Computed values

Compound, Space group, Functional, Formation energy [eV/atom]
Ta2MoLi, Fm-3m, r2SCAN meta-GGA, 0.22
Ta2MoC3, No. 12, PET-OMat-S (machine-learned potential), -0.39